{"formula": "AgCuGa2O4", "sg": "P-6m2, No. 187", "case": "-2.4% equibiaxial strain in (0001)", "xc": "PET-OMat-S (machine-learned potential)", "remark": "without LO-TO splitting", "highest-frequency Γ mode without LO–TO splitting [cm-1]": 707}
{"formula": "CdAlSbS", "sg": "R3m, No. 160", "xc": "LDA", "cell volume per atom [Å^3/atom]": 26}
{"formula": "Sc2Co3Ga", "sg": "R-3m", "case": "-1% uniaxial strain along [1-100]", "xc": "HSE06", "calculated E_gap [eV]": 0.0}
{"formula": "Pb3Zn2STe4", "sg": "Cm, No. 8", "xc": "r2SCAN", "mass density [g/cm3]": 6.068, "mean nearest-neighbour distance [Å]": 2.697, "lattice parameter b [Å]": 4.385, "cell parameter along the c axis [Å]": 13.14, "average nearest-neighbor distance at the 4-coordinate Pb site [Å]": 3.110}
{"formula": "Mg2PbSiAs4", "sg": "I-4, No. 82", "xc": "HSE06", "calculated minimum direct energy gap [eV]": 1.300, "hole eff. mass (directional harmonic avg.) [mₑ]": 0.226, "Voigt–Reuss–Hill shear modulus [GPa]": 26.32, "E_Hill [GPa]": 68.18, "elastic constant C11 [GPa]": 81.49, "elastic constant C12 [GPa]": 42.16}
{"formula": "Cs4TlCl5", "sg": "I4, No. 79", "xc": "SevenNet-l3i5+D3(BJ) (machine-learned potential)", "compression modulus [GPa]": 12}
{"formula": "TiWB", "sg": "Cmcm, No. 63", "xc": "PBEsol+DMFT", "maximum long-time d-shell magnetic moment in the paramagnetic phase [μB]": 0.035, "instantaneous d-shell moment (maximum over sites) [μB]": 1.559, "mass enhancement factor": 1.055}
{"formula": "Zr3NbSi2C2", "sg": "P3m1, No. 156", "xc": "r2SCAN", "E_f [eV per atom]": -0.8}
{"formula": "Ni3Sn", "sg": "I4/mmm, No. 139", "lab value": "Ni3Sn (LT, P63/mmc): formation enthalpy = -99.6 kJ/mol (298 K, nominal composition Ni0.74Sn0.26, tin solution calorimetry)", "xc": "MACE-MPA-0 (machine-learned potential)", "E_f [eV per atom]": -0.2}
{"formula": "ScNb2Mg", "sg": "P4/mmm, No. 123", "xc": "r2SCAN", "(ρλ)_c [10⁻¹⁶ Ω m²]": 13.40}
{"formula": "Au3Pd", "sg": "P63/mmc, No. 194", "xc": "EAM (force field)", "cell volume per atom [Å^3/atom]": 16}
{"formula": "ZrPb2", "sg": "Cmcm", "xc": "HSE06", "E_f [eV per atom]": -0.1}
{"formula": "ZnCdP4", "sg": "Pc", "xc": "HISS", "calculated minimum direct energy gap [eV]": 2.768}
{"formula": "Mg2PdO4", "sg": "Cmmm, No. 65", "xc": "HSE06", "calculated minimum direct energy gap [eV]": 3.514}
{"formula": "In2CuO4", "sg": "P4/ncc, No. 130", "xc": "r2SCAN", "remark": "not the ground state", "largest local magnetic moment (spin contribution) [μB]": 0.618}
{"formula": "RbBaSrO6Cl", "sg": "R3m, No. 160", "xc": "r2SCAN", "effective mass of electrons [mₑ]": 0.66}
{"formula": "CaGeSe2", "sg": "Pm, No. 6", "xc": "PBEsol", "remark": "doubtful", "average high-frequency dielectric constant": 14.67, "long-wavelength index of refraction (isotropic average)": 3.830}
{"formula": "Y2NiZnC", "sg": "P4/mmm", "xc": "r2SCAN", "electron-phonon resistivity at 300 K [μΩ-cm]": 35}
{"formula": "BiS2", "sg": "P-1, No. 2", "xc": "RPA@r2SCAN", "remark": "doubtful: it includes the strain energy of another functional's geometry", "E_f [eV per atom]": -0.4}
{"formula": "rutile TiO2", "sg": "P42/mnm", "xc": "PBEsol", "remark": "doubtful: two programs disagree under PBEsol", "lowest optical phonon frequency at Γ (imaginary shown as negative) [cm-1]": 66.31}
{"formula": "LaCd", "sg": "R-3m, No. 166", "xc": "LDA", "electronic density of states near the Fermi level (within about 0.4 eV) [states/eV per atom]": 1.063}
{"formula": "Ca2MgSbAs", "sg": "Cmc21, No. 36", "xc": "r2SCAN", "compression modulus [GPa]": 43}
{"formula": "Nb2W5", "sg": "R-3m", "case": "+0.5% biaxial strain in the (0001) plane", "xc": "r2SCAN+SOC", "cell volume per atom [Å^3/atom]": 17}
{"formula": "ZnHfO3", "sg": "R-3", "xc": "HSE06", "remark": "doubtful", "hole eff. mass (directional harmonic avg.) [mₑ]": 1.507}